At the PBEsol level, NaRhS2 (P-3m1) (remark: without LO-TO splitting) shows an ω_max(Γ) of 327 cm-1.

At the WC level, Cu4Pt2Co (Immm, No. 71) (remark: doubtful: it includes the strain energy of another functional's geometry) shows a formation energy of 0.0 eV atom⁻¹.

According to r²SCAN+SOC, an Au5Pd4Sc(001) slab (P-1, No. 2) (6.1 Å film) has a vacuum work function of 5.0 eV.

At the rev-vdW-DF2 level, Sn2ZrHf3S4Se8 (Cm, No. 8) (remark: doubtful: the gap is so narrow that the bands may be inverted) shows a conduction-band effective mass of 0.44 m0.

According to r²SCAN+rVV10, Ni substituting for Ti in ZrTiTe4 (P2/m) (1 in 4) has a substitution energy of 2.8 eV.

At the PBEsol level, neutral Sb on the Ga site (Sb_Ga) in Ga2Sr5Sb (Fmmm, No. 69) (32-atom cell, from the pure elements) shows an energy of formation of -1.8 eV.

According to MS-PBEl, P incorporated on the S sublattice (P_S) in Zr3S (Cmcm, No. 63) (1 in 6) has a density of electronic states g(E) within roughly 0.4 eV on either side of the Fermi level of 0.697 states/eV per atom.

At the r2SCAN level, U2W (I4/mmm) shows a lattice parameter a of 3.423 Å, a lattice parameter c of 9.666 Å, a ρ of 19.35 g/cm³, an average nearest-neighbour interatomic distance of 2.838 Å and a shortest interatomic distance d_min of 2.764 Å.

According to PET-OMAD-S (machine-learned potential), Zn4TiZr5 (P4/mmm, No. 123) (remark: doubtful: it relaxed to a cell whose proportions differ from the given one's by over 8%) has a compression modulus of 102 GPa.

At the r2SCAN level, an Al3In2P5(11-20) slab (R3m, No. 160) (8.0 Å film) shows an IP of 5.8 eV.

According to PET-OMat-S (machine-learned potential), the (100) surface of SrRh2Al2 (P4/nmm) (6.5 Å film) has a specific surface energy of 1.2 J/m^2.

According to r2SCAN, Mg3BN3 (P4/mmm, No. 123) has a formation energy of -1.0 eV atom⁻¹.

At the PBEsol level, a PbCdEu(11-20) slab (P63mc, No. 186) (5.0 Å film) shows a net magnetization of 2.3 μB per atom.

At the r²SCAN+rVV10 level, a neutral vacancy on the Zr sublattice (V_Zr) in Al3Cu2CoZrSc2 (Amm2, No. 38) (36-atom cell, from the pure elements) (remark: doubtful: it includes the strain energy of another functional's geometry) shows an energy of formation of 3.7 eV.

According to PBEsol, AlGa3As3Sb (Cm, No. 8) has a spectral reflectance at 589 nm of 43.44 %, a RI at 589 nm of 4.531, an Im(ñ) at 589 nm of 1.205, a RI at 193 nm of 0.968 and an Im(ñ) at 193 nm of 2.504.

According to MACE-MPA-0 (machine-learned potential), Ni5Pt2Rh (I4/mmm, No. 139) has a C44 of 126.5 GPa, a highest zone-center phonon frequency of the computed cell of 252.7 cm-1, a Voigt-Reuss-Hill Poisson ratio ν_VRH of 0.309, a longitudinal wave velocity of the polycrystalline aggregate of 5.209 km/s, a transverse wave speed c_T in a polycrystalline solid of 2.739 km/s and a Debye temperature derived from elastic moduli of 390.7 K.

According to HSE06, WTa2ZrC4 (I-4m2, No. 119) has a calculated bandgap energy of 0.0 eV.

According to HSE06, a RhCs4O4(010) slab (C2/m, No. 12) (9.9 Å film) has a specific surface energy of 0.4 J/m^2.

According to HSE06, a CdPt2Ca2(010) slab (Immm, No. 71) (8.7 Å film) (remark: doubtful: it includes the strain energy of another functional's geometry) has a specific surface energy of 1.0 J/m^2.

At the PBEsol level, neutral Se on the C site (Se_C) in La4CSe3 (P2/c, No. 13) (32-atom cell, from the pure elements) shows an energy of formation of -3.9 eV.

At the HSE06 level, Zn2Hg3S5 (Cm, No. 8) shows a mean atomic volume of 23 Å³ per atom.

At the PBEsol level, ZnRhRuV (F-43m, No. 216) shows a compression modulus of 248 GPa.

At the PBEsol+DMFT level, Al incorporated on the Ge sublattice (Al_Ge) in Ga2Co3Ge (Cmmm, No. 65) (1 in 4) shows a max. long-lived d moment (PM state) of 0.302 Bohr magnetons and a largest instantaneous d-shell magnetic moment of 1.370 Bohr magnetons.

According to SevenNet-0 (machine-learned potential), Co4Nb3Ge4 (Immm, No. 71) has a mean atomic volume of 14 Å³ per atom.

According to TASK, Pb3S2Se (P21/m, No. 11) has a calculated smallest valence-to-conduction band gap at the same k-point of 1.489 eV.

At the PBEsol level, BiIn3Ag2 (Fmm2, No. 42) shows a density of electronic states g(E) within roughly 0.4 eV on either side of the Fermi level of 0.405 states/eV per atom.

According to TM, a Ga(010) slab (Cmcm, No. 63) (4.0 Å film) has a calculated bandgap energy of 0.0 eV. As measured, bulk Ga (Cmce) has a band gap of 0 eV (a metal, no gap).

According to r²SCAN+D3(BJ)-ATM, an Ag2SiAs2(110) slab (I-42d, No. 122) (12.0 Å film) (remark: doubtful: it includes the strain energy of another functional's geometry) has a specific surface energy of 0.7 J/m^2.

According to r2SCAN, a Pd7Nb(100) slab (I4/mmm, No. 139) (9.8 Å film) has a specific surface energy of 1.9 J/m^2.

According to PBEsol, a PbCsCl2Br(100) slab (P4/mbm, No. 127) (7.7 Å film) has a specific surface energy of 0.1 J/m^2.

At the PBEsol level, Ti2IrRh (Cmcm) shows a formation energy of -0.8 eV atom⁻¹.

At the HSE06 level, a MoCuO4-III(001) slab (5.8 Å film) (remark: not the ground state) shows an average nearest-neighbour interatomic distance of 1.821 Å, a height difference between the highest and lowest nuclei in the film of 4.201 Å and a shortest interatomic distance d_min of 1.738 Å.